Crystal  Space group  Theory  Result
CaMg<sub>3</sub>Al<sub>8</sub>  P3m1, #156  r2SCAN meta-GGA  elastic constant (C11) 108 GPa; elastic constant (C12) 46.4 GPa; elastic constant (C13) 45.3 GPa; elastic constant (C33) 103 GPa; elastic constant (C44) 30.1 GPa; elastic constant (C14) 2.9 GPa
Sc<sub>6</sub>NiPt<sub>5</sub>  Cmmm, #65  r2SCAN meta-GGA  elastic constant (C44) 52.8 GPa; elastic constant (C55) 54.8 GPa; elastic constant (C66) 34.0 GPa
Hf3TiO8  P-1  r2SCAN meta-GGA  elastic constant (C24) 29.7 GPa; elastic constant (C25) 16.0 GPa; elastic constant (C26) -23.8 GPa; elastic constant (C34) 9.9 GPa; elastic constant (C35) -8.7 GPa; elastic constant (C36) 0.0 GPa
MgPd<sub>2</sub>Sn<sub>2</sub>  Pmmn, #59  r2SCAN meta-GGA  elastic constant (C44) 40.9 GPa; elastic constant (C55) 42.6 GPa; elastic constant (C66) 26.4 GPa
RbAu(IO<sub>3</sub>)<sub>4</sub>  C2, #5  r2SCAN meta-GGA  elastic constant (C44) 14.2 GPa; elastic constant (C55) 21.2 GPa; elastic constant (C66) 13.4 GPa; elastic constant (C15) -1.0 GPa; elastic constant (C25) -5.1 GPa; elastic constant (C35) 7.9 GPa
NdTm3S6  P21/m  r2SCAN meta-GGA  elastic constant (C44) 42.3 GPa; elastic constant (C55) 39.8 GPa; elastic constant (C66) 28.9 GPa; elastic constant (C15) 1.0 GPa; elastic constant (C25) -1.0 GPa; elastic constant (C35) -9.7 GPa
VMoGe<sub>4</sub>  C2/m, #12  r2SCAN meta-GGA  elastic constant (C44) 161 GPa; elastic constant (C55) 136 GPa; elastic constant (C66) 155 GPa; elastic constant (C15) -16.2 GPa; elastic constant (C25) -11.2 GPa; elastic constant (C35) 37.6 GPa
LaPd<sub>2</sub>Zn<sub>2</sub>  I4/mmm, #139  r2SCAN meta-GGA  elastic constant (C11) 119 GPa; elastic constant (C12) 71.6 GPa; elastic constant (C13) 94.7 GPa; elastic constant (C33) 125 GPa; elastic constant (C44) 20.7 GPa; elastic constant (C66) 4.7 GPa
YAgO<sub>2</sub>  P6<sub>3</sub>/mmc, #194  r2SCAN meta-GGA  elastic constant (C11) 179 GPa; elastic constant (C12) 62.8 GPa; elastic constant (C13) 78.7 GPa; elastic constant (C33) 265 GPa; elastic constant (C44) 9.2 GPa
Fe<sub>2</sub>Ni<sub>9</sub>Sn  P4/mmm, #123  r2SCAN meta-GGA  elastic constant (C11) 286 GPa; elastic constant (C12) 157 GPa; elastic constant (C13) 159 GPa; elastic constant (C33) 277 GPa; elastic constant (C44) 127 GPa; elastic constant (C66) 131 GPa
Pb<sub>2</sub>GeS<sub>4</sub>  P2<sub>1</sub>/c, #14  r2SCAN+rVV10  elastic constant (C11) 44.8 GPa; elastic constant (C12) 17.8 GPa; elastic constant (C13) 26.6 GPa; elastic constant (C22) 28.4 GPa; elastic constant (C23) 25.4 GPa; elastic constant (C33) 70.8 GPa
LaTi11O20  P-1  r2SCAN+U  elastic constant (C24) -3.0 GPa; elastic constant (C25) -7.5 GPa; elastic constant (C26) 6.9 GPa; elastic constant (C34) -5.0 GPa; elastic constant (C35) -14.7 GPa; elastic constant (C36) -2.3 GPa
HfFeCoSn  F-43m, #216  r2SCAN meta-GGA  elastic constant (C11) 256 GPa; elastic constant (C12) 96.0 GPa; elastic constant (C44) 102 GPa
La<sub>3</sub>Ti<sub>2</sub>TaO<sub>11</sub>  Pmc2<sub>1</sub>, #26  r2SCAN meta-GGA  elastic constant (C11) 352 GPa; elastic constant (C12) 84.3 GPa; elastic constant (C13) 150 GPa; elastic constant (C22) 189 GPa; elastic constant (C23) 71.8 GPa; elastic constant (C33) 200 GPa
Ag7Au3  C2/m  r2SCAN meta-GGA  elastic constant (C11) 168 GPa; elastic constant (C12) 105 GPa; elastic constant (C13) 81.7 GPa; elastic constant (C22) 143 GPa; elastic constant (C23) 103 GPa; elastic constant (C33) 167 GPa
C<sub>8</sub>H<sub>20</sub>Br<sub>4</sub>N<sub>2</sub>Pb  P2<sub>1</sub>/c, #14  r2SCAN+rVV10  elastic constant (C11) 21.0 GPa; elastic constant (C12) 10.0 GPa; elastic constant (C13) 9.9 GPa; elastic constant (C22) 22.7 GPa; elastic constant (C23) 12.4 GPa; elastic constant (C33) 25.5 GPa
Ti<sub>4</sub>Ge<sub>3</sub>Si  P2<sub>1</sub>/m, #11  r2SCAN meta-GGA  elastic constant (C11) 281 GPa; elastic constant (C12) 78.1 GPa; elastic constant (C13) 77.0 GPa; elastic constant (C22) 249 GPa; elastic constant (C23) 110 GPa; elastic constant (C33) 212 GPa
chalcocyanite (CuSO<sub>4</sub>)  -  r2SCAN meta-GGA  elastic constant (C11) 167 GPa; elastic constant (C12) 52.9 GPa; elastic constant (C13) 67.2 GPa; elastic constant (C22) 102 GPa; elastic constant (C23) 36.9 GPa; elastic constant (C33) 90.2 GPa
ScIrO4  P21/c  r2SCAN meta-GGA  elastic constant (C44) 71.3 GPa; elastic constant (C55) 55.7 GPa; elastic constant (C66) 63.3 GPa; elastic constant (C15) 10.2 GPa; elastic constant (C25) 33.0 GPa; elastic constant (C35) -12.2 GPa
Sc<sub>6</sub>GeSe<sub>2</sub>S<sub>3</sub>  C2/m, #12  r2SCAN meta-GGA  elastic constant (C11) 164 GPa; elastic constant (C12) 49.0 GPa; elastic constant (C13) 63.2 GPa; elastic constant (C22) 163 GPa; elastic constant (C23) 64.7 GPa; elastic constant (C33) 154 GPa
Mn<sub>9</sub>Au<sub>31</sub>  P4/m, #83  r2SCAN meta-GGA  elastic constant (C11) 178 GPa; elastic constant (C12) 115 GPa; elastic constant (C13) 129 GPa; elastic constant (C33) 169 GPa; elastic constant (C44) 50.8 GPa; elastic constant (C66) 31.6 GPa
LaCuAl  Pnma, #62  r2SCAN meta-GGA  elastic constant (C11) 129 GPa; elastic constant (C12) 22.3 GPa; elastic constant (C13) 50.9 GPa; elastic constant (C22) 107 GPa; elastic constant (C23) 34.0 GPa; elastic constant (C33) 78.4 GPa
Sr<sub>2</sub>PdPt<sub>3</sub>Ge<sub>4</sub>  P-4m2, #115  r2SCAN meta-GGA  elastic constant (C11) 166 GPa; elastic constant (C12) 58.7 GPa; elastic constant (C13) 94.8 GPa; elastic constant (C33) 148 GPa; elastic constant (C44) 44.8 GPa; elastic constant (C66) 18.3 GPa
K<sub>3</sub>AlTe<sub>3</sub>  P2<sub>1</sub>/c, #14  r2SCAN+rVV10  elastic constant (C44) 5.1 GPa; elastic constant (C55) 9.8 GPa; elastic constant (C66) 3.0 GPa; elastic constant (C15) 2.6 GPa; elastic constant (C25) -3.4 GPa; elastic constant (C35) 2.3 GPa